Computed values

1. isolated neutral Ge–Ru diatomic system, lowest-energy electronic solution found, head-on encounter, energy as ECM: scalar-relativistic Hartree-Fock (remark: not checked against measurements) distance of closest approach at 1 eV 1.990 Å, distance of closest approach at 3 eV 1.830 Å, distance of closest approach at 10 eV 1.603 Å, distance of closest approach at 30 eV 1.373 Å, distance of closest approach at 100 eV 1.104 Å, distance of closest approach at 300 eV 0.856 Å
2. monoclinic (P21/c) Hf0.5Zr0.5O2 with Sr on 6.25% of the cation sites and compensating vacancies on 3.12% of the O sites, clamped to the polar phase's (111) plane at 0% biaxial strain, in its own lowest orientation, one quasi-random Hf15Zr15Sr2O62 cell: DFT-LDA (remark: not checked against measurements; the monoclinic phase is strongly distorted) smallest of the three pseudocubic lattice parameters 5.067 Å, second-longest pseudocubic lattice parameter 5.137 Å, long-axis lattice parameter of the pseudocubic cell 5.357 Å
3. perovskite SrTiO3 with 1 Mg for Ti and 2 La for Sr in 8 formula units, lowest arrangement found, stress-free, space group P1, pseudocubic axes a ≤ b ≤ c, single domain at 0 K and fixed strain: DFT-LDA (remark: the same calculation in r2SCAN+rVV10 missed its lab check; functionals disagree on how polar it is; the cell is polar, so this may be a frozen ferroelectric's response; omits the quantum motion that keeps real SrTiO3 non-polar) relative permittivity εr in the a direction from the D–E chord between ±1 MV/cm 136, ΔPa at E = 1 MV/cm (stiffer polarity) 10.92 μC/cm2, energy storage density at 1 MV/cm along the a axis, in the stiffer sense 4.49 J/cm³, P(1 MV/cm) − P(0) along a in the softer sense 13.05 μC/cm2, volumetric energy density on charging to 1 MV cm⁻¹ in the dielectrically softer sense along a 5.41 J/cm³
4. monoclinic hafnium(IV) oxide in P2_1/c, monoclinic, Al_Hf–N_O, lowest-energy structure taken separately for each charge: HSE06 hybrid DFT (remark: not checked against measurements) (3+/2+) CTL above the VBM 1.53 eV, pressure derivative of the (+3/+2) level position above the valence-band maximum -19 meV/GPa, pressure coefficient of EC − ε(+3/+2) 20 meV/GPa